At the DFT-r2SCAN level, the (11-20) ScNbFe3Ni surface in R3m shows a surface energy per unit area of 2.32 J/m^2.
At the DFT-r2SCAN level, the (10-1) surface of Rb2MgZn2Si2H10 in P-1 shows a surface energy per unit area of 0.20 J/m^2.
According to DFT-r2SCAN, the (111) face of SrTa2O6 (strontium metatantalate) in P4/m has a surface energy per unit area of 1.31 J/m^2.
At the r2SCAN+U level, the (01-18) BeNiAl4O8 surface in R-3m shows a surface energy per unit area of 1.58 J/m^2.
According to DFT-r2SCAN, the (131) KMoO3 surface in Cmmm has a surface energy per unit area of 0.32 J/m^2.
According to DFT-r2SCAN, the (103) surface of Ca2ScO3 in Immm has a surface energy per unit area of 0.75 J/m^2.
According to DFT-r2SCAN, the (10-11) surface of MnGa15As15Se in R3m has a surface energy per unit area of 0.68 J/m^2.
At the DFT-r2SCAN level, the (010) PbHf4Zr3O16 surface in P1 (remark: may be polar) shows a surface energy per unit area of 1.43 J/m^2.
At the DFT-r2SCAN level, the (131) Zr2Ni3Si4 surface in Cmce (no spin) shows a surface energy per unit area of 2.00 J/m^2.
According to DFT-r2SCAN, the (211) Th3Ni3Sb4 surface in I-43d (no spin) (remark: may be polar) has a surface energy per unit area of 1.33 J/m^2.
At the DFT-r2SCAN level, the (001) MgSe2 surface in Pnnm shows a surface energy per unit area of 0.47 J/m^2.
According to DFT-PBEsol, the (001) surface of CaLa3Ga4 in Pmmn (another cut) has a surface energy per unit area of 0.61 J/m^2.